DFT results

When Pb4CdS3Se2 (#160) (-0.75% equibiaxial strain in (11-20)) is calculated with DFT-HSE06, the V/N is 26.1 A^3/atom.

When InAl5NAs5 (#156) is calculated with DFT-r2SCAN, the V/N is 21.6 A^3/atom.